Task: estimate the vdW-DF2 result for substitutional lead on the tin site (4-fold site) in Sn$_{2}$Mg$_{2}$Sr [Cmme] (1 in every 12 substituted) (remark: doubtful: it includes the strain energy of another functional's geometry).
Answer: substitution energy 0.15 eV

Q: What does vdW-DF2 give for CdRb$_{2}$SbH [P2$_{1}$/m]?
A: The calculated band gap is 1.21 eV.

Q: What does PBEsol+D3(BJ) give for RbK3Sn2I12 [P1]?
A: The calculated band gap is 0.78 eV.

Task: estimate the TM result for a (11$\bar{2}$0)-oriented HgSbAs surface [R3m] (film 7.8 angstroms in thickness).
Answer: electron affinity 4.02 eV

Task: estimate the r²SCAN result for a neutral palladium monovacancy (site 3 of 4) in Pd$_{8}$BaP$_{2}$ [C2/m] (supercell size: 33 atoms, reference: pure elements).
Answer: formation energy 1.36 eV

Task: estimate the PBEsol result for a (110) slab of CuAu$_{3}$Hf$_{2}$ (~7 Å thick).
Answer: calculated band gap 0.00 eV

Task: estimate the r2SCAN+D3(BJ) result for a (1 0 0)-oriented Cu$_{2}$MgGeSe$_{4}$ surface [I$\bar{4}$2m] (film 11.4 angstroms in thickness).
Answer: surface energy 0.96 J/m²

Q: What does r2SCAN+D3(BJ) give for a (0 1 0)-oriented CdAg$_{2}$SiSeTe$_{3}$ surface [Cm] (film 17.5 angstroms in thickness)?
A: The electron affinity is 4.40 eV.

Task: estimate the r2SCAN+D3(BJ) result for an atomically thin sheet of PtSn$_{3}$S$_{8}$ [R$\bar{3}$m] (2 monolayers).
Answer: ionization potential 6.73 eV

Q: What does PBEsol+D3(BJ) give for a neutral Au-on-Sb antisite in Ba2AuSb [Fm-3m] (32-atom cell) (remark: doubtful)?
A: The net spin moment of the cell is 2 μB.

Task: estimate the PET-MAD-S 1.6 (machine-learned potential) result for Cu$_{4}$AgPt$_{2}$ [R3m].
Answer: shear modulus (Hill average) 65.06 GPa, Young's modulus (Hill average) 171.9 GPa, elastic constant C11 283.1 GPa, elastic constant C12 114.8 GPa, elastic constant C13 101.5 GPa and elastic constant C33 247.2 GPa

Task: estimate the PBEsol result for substitutional tin on the arsenic site in B$_{3}$As$_{2}$Sb [I$\bar{4}$m2] (1 in every 10 substituted).
Answer: substitution energy 1.48 eV

Q: What does MS0 give for Zr3Pd2NiAl3 [P-62m]?
A: The formation energy is -0.82 eV per atom.

Task: estimate the r²SCAN result for Hf3Zr5C4S2O2 [Pm].
Answer: density 8.494 g/cm³, mean distance to the nearest neighbour 2.331 Å, lattice constant a 5.806 Å, lattice constant b 3.345 Å, lattice constant c 11.60 Å and β of the conventional cell 99.71 °

Q: What does r²SCAN give for NiRb$_{2}$Br$_{4}$Cl$_{2}$ [I4/mmm]?
A: The lattice constant a is 7.151 Å, the lattice constant c is 10.33 Å, the density is 3.900 g/cm³, the mean distance to the nearest neighbour is 2.611 Å and the shortest distance between two atoms is 2.231 Å.

Task: estimate the r²SCAN result for Ga substituting for Au in Hf5Co2Au [I4/mcm] (1 in 4).
Answer: density of states within about 0.4 eV of the Fermi level 0.879 states/eV per atom

Task: estimate the r²SCAN result for a neutral aluminum monovacancy (site 1 of 3) in Al$_{4}$Zn$_{3}$PdCa$_{2}$ [P$\bar{4}$m2] (supercell size: 30 atoms, reference: pure elements).
Answer: formation energy 1.78 eV

Task: estimate the r2SCAN+D3(BJ) result for a (0 1 0)-oriented CdCu$_{2}$GeSTe$_{3}$ surface [Cm] (film 12.7 angstroms in thickness).
Answer: electron affinity 4.43 eV

Q: What does vdW-DF3-opt2 give for a (0 1 0)-oriented ZnZr$_{2}$Si surface [Amm2] (film 3.8 angstroms in thickness) (remark: doubtful: it includes the strain energy of another functional's geometry)?
A: The surface energy is 2.19 J/m².

Q: What does PBEsol give for a neutral C interstitial in Sr3Pt4Zn4 [I-42m] (33-atom cell)?
A: The density of states within about 0.4 eV of the Fermi level is 0.374 states/eV per atom.

Q: What does PBEsol give for a (0 1 0)-oriented PdZrGe surface [P2$_{1}$/m] (film 5.9 angstroms in thickness)?
A: The surface energy is 2.18 J/m².

Q: What does MVS give for a (11$\bar{2}$0)-oriented MoCsTeO$_{6}$ surface [P312] (film 10.7 angstroms in thickness)?
A: The calculated smallest direct gap is 2.957 eV.

Q: What does HSE06 give for a (11$\bar{2}$0)-oriented Zn$_{2}$CdMgTe$_{4}$ surface [R3m] (film 4.4 angstroms in thickness)?
A: The calculated band gap is 3.19 eV.

Task: estimate the TPSS result for Ru$_{2}$LiNaO$_{6}$ [C2] (remark: doubtful: it includes the strain energy of another functional's geometry).
Answer: formation energy -1.18 eV per atom